Simulation summary

HSE run on RbMoSbO6 (Ima2) finished: computed Eg = 3.9 eV
r²SCAN run on Sc7Zn3B12 (Pmmm) finished: crystallographic density Dx = 4.32 g/cm^3, E_coh per atom = 5.61 eV atom⁻¹, density of states at the Fermi level = 0.345 per eV per atom
HSE run on HgCd2ZnSe4 (Pmn21) finished: computed direct gap Eg^dir = 1.28 eV
r²SCAN run on Co2BeSi (Fm-3m), (110) surface finished: surface energy per unit area = 2.5 J/m2
r2SCAN+rVV10 run on NaCaCu2Sb2 (P4mm) finished: net magnetization = 0.0 Bohr magnetons per atom
Boltzmann equation in r2SCAN+rVV10 run on Zn2AuAlTe4 (Pmn21), temperature: 300 finished: direction-averaged lattice contribution to the thermal conductivity at room temperature from Boltzmann transport theory at the r2SCAN level = 1.24 W/(m K), minimum principal component of κph(300 K) from the BTE at the r²SCAN level = 1.03 W/(m K), ratio of maximum to minimum directional lattice thermal conductivity at room temperature from the Boltzmann transport equation with the r2SCAN functional = 1.34, mean relative spectral width of the phonon modes at room temperature from Boltzmann transport theory at the r²SCAN level = 3.23 %, off-diagonal share of the lattice thermal conductivity at room temperature from r2SCAN Boltzmann transport = 8.42 %
HSE run on Ga3AlN4 (P63mc) finished: net magnetization = 0.0 Bohr magnetons per atom
r2SCAN+rVV10 run on (20-1) Sr4Sb2Se surface (Cc) (remark: may be polar) finished: surface energy per unit area = 0.7 J/m2
r2SCAN+rVV10 run on tungsten sulfide selenide (Cm) finished: crystallographic density Dx = 8.39 g/cm^3, decomposition energy (negative if stable) = 1 meV/atom, E_coh per atom = 5.49 eV atom⁻¹
r²SCAN run on Hf3Al4C6 (R-3m) finished: crystallographic density Dx = 7.68 g/cm^3, decomposition energy (negative if stable) = 20 meV/atom, E_coh per atom = 6.70 eV atom⁻¹, density of states at the Fermi level = 0.14 per eV per atom
r²SCAN run on YAg3OIBr3 (P4/nmm) finished: bulk modulus B = 30 GPa
derived from AMSET without the carriers' screening of phonons (r2SCAN's bands fitted to HSE06's, with spin-orbit coupling), and from the phonons' Boltzmann equation (r2SCAN+rVV10) run on CuSbTeSe (Pnma), temperature: 300 finished: maximum p-type thermoelectric figure of merit at 600 K (κL scaled from 300 K) = 0.64
full matrix elements in PBEsol, on HSE06's bands run on silicon monophosphide (P-3m1), carriers: holes finished: full-matrix-element hole mobility = 75 cm² V⁻¹ s⁻¹
G0W0 from r2SCAN (with r2SCAN's spin-orbit coupling added) run on SrAs (P-62m) finished: computed direct bandgap Eg,dir (G0W0 with SOC) = 1.93 eV, computed offset of the smallest direct gap above the band gap in G0W0 with SOC = 0.82 eV
Meep, on r2SCAN run on Bi4Ta6Nb12O13 (P4/mmm), gap: HSE06 finished: two-pitch best-focus delta of the mask = 7.1 nm, image contrast of the mask's dense lines = 94.4 %
an optimally tuned hybrid (PBE-based, with a spin-orbit correction) run on tetragonal scheelite bismuth orthovanadate finished: computed lowest direct band gap minus fundamental band gap from the optimally tuned hybrid = 0.08 eV
r²SCAN run on CdZnHfS4 (Imma), carriers: holes, per-atom: 0.1 finished: SC transition temperature (r2SCAN, hole-doped, 0.1 h⁺/atom) = 0.5 K, r2SCAN superconducting transition temperature from anisotropic theory with 0.1 holes per atom = 0.7 K, r2SCAN λep at a hole doping of 0.1 h⁺/atom = 0.40, Allen–Dynes log-average phonon frequency (0.1 holes/atom, r2SCAN) = 12.1 meV
r2SCAN+rVV10 run on AgCuZnAlSe4 (I-4) finished: shear modulus = 15 GPa, elastic modulus (E) = 42 GPa
HSE06+D3 run on Ba2Mg3CdAs4 (C222) finished: atomic volume = 24 Å3/atom
r2SCAN+rVV10 run on CoIrSe3 (P21/c) finished: atomic volume = 17 Å3/atom
Boltzmann equation in PET-MAD, on a structure that the potential relaxed and DFT didn't, with S's mass set to 79 run on PtSiS (P213), temperature: 300, mass of: S, mass: 79.0 finished: relative coherence contribution to the lattice thermal conductivity at room temperature (BTE, machine-learned potential, mass of one element modified) = 0.31 %, proportion of heat-carrying phonon scattering due to 4-phonon interactions at room temperature (Peierls-Boltzmann equation, machine-learning force field, one element assigned a different mass) = 3.7 %, phonon mean free path at 50% cumulative lattice thermal conductivity at room temperature (BTE, machine-learning potential, one element's mass changed) = 120.3 nm, lattice thermal conductivity along the a axis at room temperature from the Boltzmann transport equation using a machine learning interatomic potential, with the mass of one element altered = 27.86 W/(m K), κL along b at room temperature (BTE, MLIP, one element's mass modified) = 27.86 W/(m K), lattice thermal conductivity along the c axis at room temperature (BTE, machine-learning potential) with the atomic mass of one element changed = 27.86 W/(m K)
r2SCAN with the gap of HSE06, with independent particles run on Sr5Ge2N6 (C2/c) finished: k_film(193 nm) = 1.16, optical constant n of the film at a wavelength of 193 nm = 2.32
r²SCAN run on (311) Ba2CdNbO6 surface (Fm-3m) finished: surface energy per unit area = 0.8 J/m2
GGA-PBEsol run on MgZnO2 (P-4m2), temperature: 300 finished: c-axis lattice thermal conductivity at room temperature (BTE, PBEsol) = 30.68 W/(m K)